First-principles data

With r2SCAN meta-GGA, we obtain for orthorhombic Sc<sub>2</sub>Ni<sub>3</sub>Si<sub>4</sub> (space group #64) a N(E<sub>F</sub>) of 0.46 per eV per atom.
Calculations on LuThPd2 (space group Amm2) with r2SCAN meta-GGA yield a N(E<sub>F</sub>) of 0.76 per eV per atom.
With r2SCAN+rVV10, we obtain for BiInS2 (space group C2/c) a N(E<sub>F</sub>) of 0.14 per eV per atom.
With r2SCAN meta-GGA, we obtain for cubic Mn<sub>3</sub>CoSi (space group #198) a N(E<sub>F</sub>) of 0.50 per eV per atom.